First-principles data

## rearranged form of amorphous Al2O3 with F, after replacing 1.8 O per nm² by 2 F each, reaction O(surface) + 2 HF(g) → 2 F(surface) + H2O(g), 1.11 nm² cell
HSE06//r²SCAN+rVV10 results
remark: not checked against measurements; a rebuilt layer, which a real surface needn't reach; one patch of a glass that a learned potential made
coverage-averaged reaction energy, 0 → this coverage: -1.42 eV
mean reaction energy between 0.9 nm⁻² and this coverage: -1.41 eV

## pristine Cu(111), reaction Hf(OtBu)4 → Hf(OtBu)3* + OtBu* (Hf(OtBu)4 = tetrakis(tert-butoxo)hafnium) at a full inhibitor layer of butanethiol (bound by BuSH → C4H9S* + ½ H2; 6.1 per nm²), 1.48 nm² of surface per supercell
r²SCAN+rVV10 results
remark: not checked against measurements; a higher saddle may lie on the way; a surface atom is drawn up, over an unknown barrier; an inhibitor lifts off the surface, over an unknown barrier; an unconfirmed saddle; includes a rearrangement of the surface; the inhibitors move aside, over an unknown barrier
TS energy relative to separated reactants: 2.51 eV
ETS − EIS, with the adsorbed state as initial state (IS): 3.07 eV
inhibitor-induced shift in transition-state energy (inhibited minus uninhibited surface, each at its best site): 3.54 eV

## Si32P4O74 model of phosphosilicate glass with one phosphorus atom per eight silicon atoms, reaction Si-O + HBr → Si-Br + H-O of one molecule with one Si-O bond, in the product structure for one 1.63 Å bond of the attacked SiO4 unit, selected for low transition-state energy, the leaving O bridging 2 Si at an angle of 127°
r²SCAN+rVV10 results
remark: the glass is a bond-switching model
Si(attacked)–O(leaving) distance: 2.71 Å
distance between the attacked Si and the Br of the molecule: 2.25 Å
internuclear distance r from the transferred H to the Br of the attacking molecule: 2.38 Å
distance d(O–H) between the leaving and transferred atoms: 0.97 Å

## non-crystalline In–Ga–Zn oxide with [In]:[Ga]:[Zn] = 2:1:3, Zn atom (bonded to 4 O; 3.92 Å from the defect) at an O vacancy holding one H (charge +1; as H on metal; the missing O was bonded to 2 In, 1 Ga and 1 Zn; nearest metals In at 2.1 Å, In at 2.3 Å, Ga at 2.3 Å, Zn at 3.0 Å and Zn at 3.4 Å)
r2SCAN results
remark: such values missed their lab check; a learned potential made the glass; the sign means little, as η is near 1
⁶⁷Zn NQCC (C_Q): -17.9 MHz
EFG tensor asymmetry: 0.96